Ga2TeS4 (space group I4/m) | HSE06+D3 | calculated direct band gap: 3.03 eV | calculated band gap including spin-orbit coupling: 2.63 eV | D_calc: 4.29 g/cm^3 | decomposition energy ΔEd (compound minus competing phases): 17 meV/atom
Ag₂As₂GaO₁₀V (space group Pna2₁) | DFT-HSE06 | calculated direct band gap: 3.09 eV
FeGdO₆PbTi (space group P2₁) | DFT-HSE06 | calculated direct band gap: 3.12 eV | calculated band gap including spin-orbit coupling: 3.09 eV
CuSc2InS4 (space group R3m) | DFT-r2SCAN | calculated direct band gap: 1.65 eV
rutile CuF₂ (space group P4₂/mnm) | DFT-HSE06 | calculated direct band gap: 4.61 eV
Nd₂O₆S (space group C2/c) | DFT-HSE06 (remark: 4f levels left out) | calculated direct band gap: 6.97 eV
LiBaAlV2Si3O12 (space group P21) | r²SCAN+U | calculated direct band gap: 1.29 eV
Ca2Si5N8 (space group Cc) | DFT-HSE06 | calculated direct band gap: 4.88 eV
Nb₂O₅V₂ (space group C2/m) | r²SCAN+U | calculated direct band gap: 0.47 eV
AsBBe₈S₆Se₂ (space group P3m1) | DFT-r2SCAN | calculated direct band gap: 3.05 eV
Ca₂InLuTe₄ (space group Cmmm) | DFT-HSE06 | calculated direct band gap: 1.58 eV
BiLiSe₂ (space group Fd3̄m) | DFT-HSE06 | calculated direct band gap: 2.25 eV